First-principles data

With optB88-vdW//r²SCAN+rVV10, we obtain for MoO2Cl2 adsorbed on a full inhibitor layer of 1,2-ethanedithiol (bound by ethanedithiol → C2H5S2* + ½ H2; 3.4 per nm²) on clean TiN(100) surface (supercell area of 1.78 nm²) (remark: not checked against measurements; the inhibitors move aside, over an unknown barrier; the reference layer relaxed to a lower form) a molecular adsorption energy (negative if bound) of -1.96 eV.
Calculations on the reaction O-H* + Ru(EtCp)2 → O-Ru(EtCp)* + EtCpH (Ru(EtCp)2 = bis(ethylcyclopentadienyl)ruthenium) at a full inhibitor layer of butanoic acid (bound by nPrCOOH + OH* → C4H7O2* + H2O; 3.4 per nm²), less one molecule per cell, on amorphous SiO2 with 4.1 OH/nm² (at a gas pressure of 10 Pa, in a 1.45 nm² simulation cell) with transition-state theory on optB88-vdW//r²SCAN+rVV10 (remark: not checked against measurements; an unconfirmed saddle; one patch of a glass that a learned potential made; the slab has a lower form; with estimated vibrations) yield a log10 of the reaction probability per collision (250 °C) of -15.0.
With rev-vdW-DF2//r²SCAN+rVV10, we obtain for MoCl5 adsorbed on a full inhibitor layer of phenol (bound by phenol → C6H5O* + ½ H2; 2.7 per nm²) on clean tungsten (110) surface (supercell area of 1.48 nm²) (remark: not checked against measurements) a molecular adsorption energy (negative if bound) of -1.66 eV.
Calculations on the reaction Hf(NEtMe)4 → HfC12H32N4(H)* (in which the surface's O-H bond parts, with what it took from the surface in brackets; Hf(NEtMe)4 = tetrakis(ethylmethylamido)hafnium) at a full inhibitor layer of aniline (bound by aniline + OH* → C6H6N* + H2O; 4.2 per nm²) on amorphous HfO2 with 6.7 OH per nm² (1.19 nm² cell, gas at 10 Pa) with transition-state theory on r²SCAN+rVV10 (remark: not checked against measurements; a product has no bond to the surface, and might desorb; a surface atom is drawn up, over an unknown barrier; an unconfirmed saddle; crowded by its periodic images; one patch of a glass that a learned potential made; the product can fall back, so it assumes a further step that takes 1 s; with estimated vibrations) yield a log10 of the net rate per site in s⁻¹, ignoring competing reactions (150 °C) of -30.8, a log10 of the net rate per site in s⁻¹, ignoring competing reactions (250 °C) of -28.4 and a log10 of the net rate per site in s⁻¹, ignoring competing reactions (350 °C) of -26.8.